1. gas-phase reaction AlH2F → AlF + H2: transition-state theory on r²SCAN-D4//ωB97M-V with Lindemann falloff (remark: the same calculation in ωB97M-V missed its lab check on main-group rates; the program warned about an electronic state) log10 of the rate constant in s⁻¹ (300 °C, in 100 Pa of N2) -17.2
2. inward diffusion of B at the Si-terminated tetragonal MoSi2(112) surface, 1.2 B atoms/nm², from its most stable site up to 2.15 Å deep to that 2.15 to 4.3 Å deep: RPBE + harmonic transition-state theory on rescaled rev-vdW-DF2 geometries and vibrations (remark: not checked against measurements; a lower route may have been missed) log10 of the rate constant in s⁻¹ (200 °C) -2.5, log10 of the rate constant in s⁻¹ (300 °C) 0.2, log10 of the rate constant in s⁻¹ (400 °C) 2.1
3. B penetration into NiAl(110) (Al/Ni termination), 1.4 B atoms/nm², from its most stable site on the surface to that up to 2.15 Å deep: RPBE + harmonic transition-state theory on rescaled rev-vdW-DF2 geometries and vibrations (remark: not checked against measurements) log10 of the rate constant in s⁻¹ (200 °C) 4.4, log10 of the rate constant in s⁻¹ (300 °C) 5.9, log10 of the rate constant in s⁻¹ (400 °C) 6.9
4. H out-diffusion at the Rh(111) surface, the most weakly bound atom of an adsorbed layer of 14.2 H atoms/nm² (8 per cell), with the others left on the surface, from its most stable site up to 2.15 Å deep to that on the surface, no tunneling: r²SCAN+rVV10 + harmonic transition-state theory on rescaled rev-vdW-DF2 geometries and vibrations (remark: not checked against measurements; the slab may have a lower magnetic state) log10 of the rate constant in s⁻¹ (200 °C) 10.5, log10 of the rate constant in s⁻¹ (300 °C) 11.0, log10 of the rate constant in s⁻¹ (400 °C) 11.2
5. inward diffusion of O at the Al-terminated γ-TiAl(110) surface, indices of the four-atom cell, 1.5 O atoms/nm², from its most stable site up to 2.15 Å deep to that 2.15 to 5 Å deep: r²SCAN+rVV10 + harmonic transition-state theory on rescaled rev-vdW-DF2 geometries and vibrations (remark: not checked against measurements; the slab may have a lower magnetic state) log10 of the rate constant in s⁻¹ (200 °C) -3.0, log10 of the rate constant in s⁻¹ (300 °C) -0.2, log10 of the rate constant in s⁻¹ (400 °C) 1.8
6. gas-phase reaction Ru(CH2CHCH2)2(cod) → Ru(cyclo[CH2CH2CHCHCH2CHCHCH])(CH2CHCH2) + CH3CHCH2, cod: 1,5-cyclooctadiene: transition-state theory on ωB97M-V//PBE0-D3(BJ) with Lindemann falloff (remark: this method missed its lab check on main-group rates) log10 of the rate constant in s⁻¹ (300 °C, in 100 Pa of N2) -9.8
7. hydrogen ingress at the (110) face of niobium, 1.6 H atoms/nm², from its most stable site up to 2.15 Å deep to that 2.15 to 4.3 Å deep, no tunneling: r²SCAN+rVV10 + harmonic transition-state theory on rescaled rev-vdW-DF2 geometries and vibrations log10 of the rate constant in s⁻¹ (200 °C) 11.9, log10 of the rate constant in s⁻¹ (300 °C) 12.1, log10 of the rate constant in s⁻¹ (400 °C) 12.3
8. C migration toward the Al/Sc-terminated (111) face of Al3Sc from just beneath it, 1.1 C atoms/nm², from its most stable site up to 2.15 Å deep to that on the surface: BEEF-vdW + harmonic transition-state theory on rescaled rev-vdW-DF2 geometries and vibrations (remark: not checked against measurements) log10 of the rate constant in s⁻¹ (200 °C) 1.0, log10 of the rate constant in s⁻¹ (300 °C) 3.1, log10 of the rate constant in s⁻¹ (400 °C) 4.6
9. organosilica glass (SiCOH) with Si:CH3 = 3:2 (model composition Si27C18O45H54), reaction Si-O + CH3OH → Si-OCH3 + H-O of one molecule with one Si-O bond, at one 1.63 Å bond picked for a low transition state and for a low product, with the attacked Si bonded to 4 O, and the leaving O to 2 Si at an angle of 126° to the bond: transition-state theory on r²SCAN+rVV10 (remark: not checked against measurements; the glass is a bond-switching model; may be several orders of magnitude too high; no tunnelling or back reaction) log10 of the rate constant in s⁻¹ (once the molecule is beside the bond, 25 °C) -8.1, log10 of the rate per bond in s⁻¹ (in equilibrium with the gas at 1 bar, 25 °C) -8.2
10. O migration toward the Ni/Si-terminated (111) face of NiSi from just beneath it, axes b < a < c, the most weakly bound atom of an adsorbed layer of 5.2 O atoms/nm² (4 per cell), with the others left on the surface, from its most stable site up to 2.15 Å deep to that on the surface: rev-vdW-DF2 + harmonic transition-state theory (remark: not checked against measurements; the layer reconstructs the surface, and other reconstructions may be lower; rough, as the saddle is mainly a motion of other atoms; the saddle leads to a state with a displaced host atom) log10 of the rate constant in s⁻¹ (200 °C) 6.5, log10 of the rate constant in s⁻¹ (300 °C) 7.7, log10 of the rate constant in s⁻¹ (400 °C) 8.6
11. the gas-phase reaction Al(CH3CH(CH2)CH3)2(CH3) → AlH(CH3CH(CH2)CH3)(CH3) + CH3C(CH2)CH3: transition-state theory on r²SCAN-D4//PBE0-D3(BJ) with Lindemann falloff (remark: the same calculation in ωB97M-V missed its lab check on main-group rates; the saddle lies below the separated products) log10 of the rate constant in s⁻¹ (300 °C, in 100 Pa of N2) 4.6
12. gas-phase reaction Al(CH3CH(CH2)CH3)2(N(CH3)2) → Al(CH3CH(CH2)CH3)(N(CH3)2)(CH3) + CH3CHCH2: transition-state theory on CCSD(T)//PBE0-D3(BJ) with Lindemann falloff (remark: the same calculation in ωB97M-V missed its lab check on main-group rates) log10 of the rate constant in s⁻¹ (300 °C, in 100 Pa of N2) -3.8
13. the gas-phase reaction Al(CH3)ClF → AlCl + CH3F: transition-state theory on CCSD(T)//PBE0-D3(BJ) with Lindemann falloff (remark: the same calculation in ωB97M-V missed its lab check on main-group rates) log10 of the rate constant in s⁻¹ (300 °C, in 100 Pa of N2) -27.1
14. gas-phase reaction Al(C2H5)2F → AlH(C2H5)F + C2H4: transition-state theory on ωB97M(2)//PBE0-D3(BJ) with Lindemann falloff (remark: the same calculation in ωB97M-V missed its lab check on main-group rates) log10 of the rate constant in s⁻¹ (300 °C, in 100 Pa of N2) -1.3
15. carbon ingress at the (110) face of tungsten, 1.8 C atoms/nm², from its most stable site up to 2.15 Å deep to that 2.15 to 4.3 Å deep: BEEF-vdW + harmonic transition-state theory on rescaled rev-vdW-DF2 geometries and vibrations log10 of the rate constant in s⁻¹ (200 °C) -13.4, log10 of the rate constant in s⁻¹ (300 °C) -8.7, log10 of the rate constant in s⁻¹ (400 °C) -5.5
16. gas-phase reaction AlH(CH3)2 → Al(CH2)(CH3) + H2: transition-state theory on ωB97M-V//PBE0-D3(BJ) with Lindemann falloff (remark: this method missed its lab check on main-group rates) log10 of the rate constant in s⁻¹ (300 °C, in 100 Pa of N2) -14.2